| Formula | Case | Theory | Remark | Molecular E_ads, negative for exothermic adsorption [eV] |
|---|---|---|---|---|
| pristine Ru(0001) | tetrakis(dimethylamido)hafnium adsorbed on a full inhibitor layer of 1-octanethiol (bound by OctSH → C8H17S* + ½ H2; 5.7 per nm²), less one molecule per cell,, 1.57 nm² cell | optB88-vdW//r2SCAN+rVV10 | not checked against measurements; the reference layer relaxed to a lower form | -0.84 |
| a-SiO2 with a surface OH coverage of 4.1 per nm² | bis(ethylcyclopentadienyl)ruthenium adsorbed on a full inhibitor layer of octylphosphonic acid (bound by OctPO3H2 + OH* → PC8H18O3* + H2O; 4.1 per nm²), 1.45 nm² cell | optB88-vdW//r2SCAN+rVV10 | not checked against measurements; one patch of a glass that a learned potential made; the slab has a lower form | -0.84 |